Simulation summary

Calculations on InSbSeTe₂ [Imm2, #44] with PBE yield a formation enthalpy of -0.17 eV atom⁻¹.
With PBE, we obtain for an ultrathin sheet of ordered Hf₀.₅Zr₀.₅AsBr a formation enthalpy of -0.87 eV atom⁻¹.
With BLYP, we obtain for ordered Ge₀.₅Si₀.₅O₂ [P3̄m1, #164] (remark: doubtful: it includes the strain energy of another functional's geometry) a formation enthalpy of -1.85 eV atom⁻¹.
Calculations on ordered TaSi₀.₅Ge₀.₅ [Pmmm, #47] with PET-MAD-S 1.6 (machine-learned potential) yield a formation enthalpy of -0.12 eV atom⁻¹.
Calculations on ordered Cd₀.₈Hg₀.₂Te [I4̄, #82] with PBE yield a formation enthalpy of -0.37 eV atom⁻¹.
With SevenNet-l3i5+D3(BJ) (machine-learned potential), we obtain for AgO₂Sb [P4mm, #99] a formation enthalpy of -0.72 eV atom⁻¹.
With r2SCAN+D4, we obtain for NaGaO₂ (sodium gallate) [P3m1, #156] a formation enthalpy of -1.76 eV atom⁻¹.
With LDA, we obtain for SrAg4PbO4 [C2] (remark: doubtful: it includes the strain energy of another functional's geometry) a formation enthalpy of -0.99 eV atom⁻¹.
With MACE-MPA-0 (machine-learned potential), we obtain for the W-Ta compound W₄Ta₃ [I4mm, #107] a formation enthalpy of 0.27 eV atom⁻¹.
Calculations on Nb2S3Se [P-6m2] (P3m1 order with 15% unlike pairs) with PBE+D3(BJ) yield a formation enthalpy of -1.08 eV atom⁻¹.
With PET-OMat-S (machine-learned potential), we obtain for BGe₂Nb [P3m1, #156] a formation enthalpy of 0.31 eV atom⁻¹.
With r2SCAN, we obtain for the calcium zinc oxide CaZn₂O₃ [P3m1, #156] a formation enthalpy of -2.04 eV atom⁻¹.
Calculations on CdHgZnTe3 [Cm] (Cm order with 57% unlike pairs) with PBE yield a formation enthalpy of -0.37 eV atom⁻¹.
Calculations on HfO₆Si₂ [C222, #21] with r2SCAN (remark: doubtful: it includes the strain energy of another functional's geometry) yield a formation enthalpy of -3.21 eV atom⁻¹.
Calculations on the molybdenum sulfide Mo₄S₃ [R3̄m, #166] with r2SCAN+rVV10 (remark: doubtful: it includes the strain energy of another functional's geometry) yield a formation enthalpy of -0.16 eV atom⁻¹.
Calculations on BiCl₂CuS [Cmcm, #63] with PBE+D3(BJ) yield a formation enthalpy of -0.70 eV atom⁻¹.
With PET-OMat-S (machine-learned potential), we obtain for GaGe₂S₅Sc [P3m1, #156] (remark: doubtful: it includes the strain energy of another functional's geometry) a formation enthalpy of -0.74 eV atom⁻¹.
With r2SCAN, we obtain for ordered PtGe₀.₂₅Si₀.₇₅ [Pm, #6] (remark: doubtful: it includes the strain energy of another functional's geometry) a formation enthalpy of -0.63 eV atom⁻¹.
Calculations on ordered WS₁.₅Se₀.₅ [P3m1, #156] with PET-OMAD-S (machine-learned potential) (remark: doubtful: it includes the strain energy of another functional's geometry) yield a formation enthalpy of -0.54 eV atom⁻¹.
Calculations on HfO₈SiZr₂ [I4̄, #82] with PBE yield a formation enthalpy of -3.27 eV atom⁻¹.
With PBE+D3, we obtain for SnCuO2 [P4mm] (remark: doubtful: it includes the strain energy of another functional's geometry) a formation enthalpy of -0.79 eV atom⁻¹.
With PBE, we obtain for ClNNi₂ [P4₂, #77] a formation enthalpy of 0.10 eV atom⁻¹.
With r2SCAN, we obtain for the lead hafnium zirconium selenide Pb₃HfZr₂Se₉ [P3m1, #156] a formation enthalpy of -1.04 eV atom⁻¹.
Calculations on BiO₂ (bismuth dioxide) [P4₂/mnm, #136] with rVV10 (remark: doubtful: it includes the strain energy of another functional's geometry) yield a formation enthalpy of -1.15 eV atom⁻¹.